DFT results

Compound & Space group & Theory & Result \\
\hline
Ni$_{3}$BaSb$_{2}$ & C2/m & DFT-r2SCAN & bare plasma frequency ω$_{pl}$ 2.88 eV; RMS Fermi velocity 3.37 ×10⁵ m/s; ρλ 21.1 ×10⁻¹⁶ Ω m²; lowest Drude plasma frequency 1.25 eV; ω$_{p}$,max 4.46 eV; product of bulk resistivity and mean free path (ρ$_{0λ}$) along the optimal axis 9.02 ×10⁻¹⁶ Ω m² \\
BaAl3Ge3 & Pm-3n & DFT-r2SCAN & bare plasma frequency ω$_{pl}$ 3.68 eV; RMS Fermi velocity 9.66 ×10⁵ m/s; ρλ 35.1 ×10⁻¹⁶ Ω m² \\
Zr$_{3}$HfBN$_{3}$ & Pm$\bar{3}$m & DFT-r2SCAN & bare plasma frequency ω$_{pl}$ 5.43 eV; RMS Fermi velocity 6.99 ×10⁵ m/s; ρλ 12.4 ×10⁻¹⁶ Ω m² \\
PdCa$_{2}$SrBa & P4/mmm & DFT-r2SCAN & bare plasma frequency ω$_{pl}$ 2.84 eV; RMS Fermi velocity 4.34 ×10⁵ m/s; ρλ 27.9 ×10⁻¹⁶ Ω m²; lowest Drude plasma frequency 2.73 eV; ω$_{p}$,max 2.89 eV; product of bulk resistivity and mean free path (ρ$_{0λ}$) along the optimal axis 27.7 ×10⁻¹⁶ Ω m² \\
Ga$_{2}$LaCa & P4/mmm & DFT-r2SCAN & bare plasma frequency ω$_{pl}$ 4.44 eV; RMS Fermi velocity 5.78 ×10⁵ m/s; ρλ 15.4 ×10⁻¹⁶ Ω m²; lowest Drude plasma frequency 4.36 eV; ω$_{p}$,max 4.61 eV; product of bulk resistivity and mean free path (ρ$_{0λ}$) along the optimal axis 13.7 ×10⁻¹⁶ Ω m² \\
Zn$_{2}$Sr$_{2}$GeSi & P$\bar{6}$m2 & DFT-r2SCAN & bare plasma frequency ω$_{pl}$ 1.58 eV; RMS Fermi velocity 3.67 ×10⁵ m/s; ρλ 87.8 ×10⁻¹⁶ Ω m²; lowest Drude plasma frequency 0.79 eV; ω$_{p}$,max 1.85 eV; product of bulk resistivity and mean free path (ρ$_{0λ}$) along the optimal axis 66.8 ×10⁻¹⁶ Ω m² \\
Bi$_{2}$Nb & I4/mcm & r2SCAN+rVV10 & bare plasma frequency ω$_{pl}$ 3.66 eV; RMS Fermi velocity 4.38 ×10⁵ m/s; ρλ 17.5 ×10⁻¹⁶ Ω m²; lowest Drude plasma frequency 2.98 eV; ω$_{p}$,max 4.74 eV; product of bulk resistivity and mean free path (ρ$_{0λ}$) along the optimal axis 11.1 ×10⁻¹⁶ Ω m² \\
MgNi2Sn4 & R-3m & DFT-r2SCAN & bare plasma frequency ω$_{pl}$ 5.24 eV; RMS Fermi velocity 7.87 ×10⁵ m/s; ρλ 15.0 ×10⁻¹⁶ Ω m²; lowest Drude plasma frequency 3.92 eV; ω$_{p}$,max 5.78 eV; product of bulk resistivity and mean free path (ρ$_{0λ}$) along the optimal axis 12.5 ×10⁻¹⁶ Ω m² \\
Mg2IrIn & P63/mmc & DFT-r2SCAN & bare plasma frequency ω$_{pl}$ 5.24 eV; RMS Fermi velocity 6.73 ×10⁵ m/s; ρλ 13.0 ×10⁻¹⁶ Ω m²; lowest Drude plasma frequency 4.63 eV; ω$_{p}$,max 5.52 eV; product of bulk resistivity and mean free path (ρ$_{0λ}$) along the optimal axis 12.6 ×10⁻¹⁶ Ω m² \\
Bi$_{2}$AuRhBa & P2$_{1}$/m & r2SCAN+rVV10 & bare plasma frequency ω$_{pl}$ 3.96 eV; RMS Fermi velocity 6.11 ×10⁵ m/s; ρλ 20.2 ×10⁻¹⁶ Ω m²; lowest Drude plasma frequency 2.83 eV; ω$_{p}$,max 4.46 eV; product of bulk resistivity and mean free path (ρ$_{0λ}$) along the optimal axis 16.3 ×10⁻¹⁶ Ω m² \\
Mg6IrZn & I4/mmm & DFT-r2SCAN & bare plasma frequency ω$_{pl}$ 5.94 eV; RMS Fermi velocity 9.42 ×10⁵ m/s; ρλ 13.6 ×10⁻¹⁶ Ω m²; lowest Drude plasma frequency 4.33 eV; ω$_{p}$,max 6.59 eV; product of bulk resistivity and mean free path (ρ$_{0λ}$) along the optimal axis 11.2 ×10⁻¹⁶ Ω m² \\
Cu$_{5}$Pd$_{4}$Rh & P4/mmm & DFT-r2SCAN & bare plasma frequency ω$_{pl}$ 5.25 eV; RMS Fermi velocity 4.94 ×10⁵ m/s; ρλ 11.3 ×10⁻¹⁶ Ω m²; lowest Drude plasma frequency 5.06 eV; ω$_{p}$,max 5.34 eV; product of bulk resistivity and mean free path (ρ$_{0λ}$) along the optimal axis 10.7 ×10⁻¹⁶ Ω m² \\
InY$_{2}$La & P4/mmm & DFT-r2SCAN & bare plasma frequency ω$_{pl}$ 3.45 eV; RMS Fermi velocity 4.78 ×10⁵ m/s; ρλ 20.3 ×10⁻¹⁶ Ω m²; lowest Drude plasma frequency 2.02 eV; ω$_{p}$,max 3.98 eV; product of bulk resistivity and mean free path (ρ$_{0λ}$) along the optimal axis 15.5 ×10⁻¹⁶ Ω m² \\
AgGa3Sn & P21/m & DFT-r2SCAN & bare plasma frequency ω$_{pl}$ 6.39 eV; RMS Fermi velocity 8.99 ×10⁵ m/s; ρλ 11.5 ×10⁻¹⁶ Ω m²; lowest Drude plasma frequency 5.56 eV; ω$_{p}$,max 7.37 eV; product of bulk resistivity and mean free path (ρ$_{0λ}$) along the optimal axis 9.24 ×10⁻¹⁶ Ω m² \\
Ga$_{2}$Ni$_{2}$Mg$_{3}$ & Pbcm & DFT-r2SCAN & bare plasma frequency ω$_{pl}$ 3.25 eV; RMS Fermi velocity 4.33 ×10⁵ m/s; ρλ 22.0 ×10⁻¹⁶ Ω m²; lowest Drude plasma frequency 2.56 eV; ω$_{p}$,max 3.83 eV; product of bulk resistivity and mean free path (ρ$_{0λ}$) along the optimal axis 17.0 ×10⁻¹⁶ Ω m² \\
NbTiZr$_{2}$N & P4/mmm & DFT-r2SCAN & bare plasma frequency ω$_{pl}$ 4.36 eV; RMS Fermi velocity 4.54 ×10⁵ m/s; ρλ 12.2 ×10⁻¹⁶ Ω m²; lowest Drude plasma frequency 4.26 eV; ω$_{p}$,max 4.41 eV; product of bulk resistivity and mean free path (ρ$_{0λ}$) along the optimal axis 11.8 ×10⁻¹⁶ Ω m² \\
SrNi4SbAs2 & P4/mmm & DFT-r2SCAN & bare plasma frequency ω$_{pl}$ 4.44 eV; RMS Fermi velocity 4.38 ×10⁵ m/s; ρλ 11.3 ×10⁻¹⁶ Ω m²; lowest Drude plasma frequency 2.64 eV; ω$_{p}$,max 5.11 eV; product of bulk resistivity and mean free path (ρ$_{0λ}$) along the optimal axis 8.52 ×10⁻¹⁶ Ω m² \\
Sc6P2SeS3 & C2/m & DFT-r2SCAN & bare plasma frequency ω$_{pl}$ 3.76 eV; RMS Fermi velocity 4.98 ×10⁵ m/s; ρλ 18.5 ×10⁻¹⁶ Ω m²; lowest Drude plasma frequency 3.08 eV; ω$_{p}$,max 4.40 eV; product of bulk resistivity and mean free path (ρ$_{0λ}$) along the optimal axis 14.2 ×10⁻¹⁶ Ω m² \\
Zn$_{2}$Ag$_{3}$Sr$_{2}$ & C2/m & DFT-r2SCAN & bare plasma frequency ω$_{pl}$ 4.61 eV; RMS Fermi velocity 6.38 ×10⁵ m/s; ρλ 16.0 ×10⁻¹⁶ Ω m²; lowest Drude plasma frequency 3.71 eV; ω$_{p}$,max 5.13 eV; product of bulk resistivity and mean free path (ρ$_{0λ}$) along the optimal axis 13.6 ×10⁻¹⁶ Ω m² \\
MnCaB$_{4}$ & Cmmm & DFT-r2SCAN & bare plasma frequency ω$_{pl}$ 1.55 eV; RMS Fermi velocity 2.66 ×10⁵ m/s; ρλ 60.2 ×10⁻¹⁶ Ω m²; lowest Drude plasma frequency 1.40 eV; ω$_{p}$,max 1.67 eV; product of bulk resistivity and mean free path (ρ$_{0λ}$) along the optimal axis 51.9 ×10⁻¹⁶ Ω m² \\
Li3MnN2 & Cmcm & DFT-r2SCAN & bare plasma frequency ω$_{pl}$ 1.77 eV; RMS Fermi velocity 2.30 ×10⁵ m/s; ρλ 42.3 ×10⁻¹⁶ Ω m²; lowest Drude plasma frequency 0.75 eV; ω$_{p}$,max 2.71 eV; product of bulk resistivity and mean free path (ρ$_{0λ}$) along the optimal axis 21.8 ×10⁻¹⁶ Ω m² \\
LiCo6P4 & P-6m2 & DFT-r2SCAN & bare plasma frequency ω$_{pl}$ 1.89 eV; RMS Fermi velocity 2.07 ×10⁵ m/s; ρλ 31.1 ×10⁻¹⁶ Ω m²; lowest Drude plasma frequency 1.74 eV; ω$_{p}$,max 2.15 eV; product of bulk resistivity and mean free path (ρ$_{0λ}$) along the optimal axis 24.2 ×10⁻¹⁶ Ω m² \\
Ag6AsCl12 & R-3 & r2SCAN+rVV10 & bare plasma frequency ω$_{pl}$ 1.26 eV; RMS Fermi velocity 2.09 ×10⁵ m/s; ρλ 67.1 ×10⁻¹⁶ Ω m²; lowest Drude plasma frequency 0.22 eV; ω$_{p}$,max 1.53 eV; product of bulk resistivity and mean free path (ρ$_{0λ}$) along the optimal axis 45.3 ×10⁻¹⁶ Ω m² \\
ScLaSi$_{3}$ & Cmcm & DFT-r2SCAN & bare plasma frequency ω$_{pl}$ 3.13 eV; RMS Fermi velocity 4.33 ×10⁵ m/s; ρλ 23.8 ×10⁻¹⁶ Ω m²; lowest Drude plasma frequency 2.48 eV; ω$_{p}$,max 4.02 eV; product of bulk resistivity and mean free path (ρ$_{0λ}$) along the optimal axis 15.2 ×10⁻¹⁶ Ω m² \\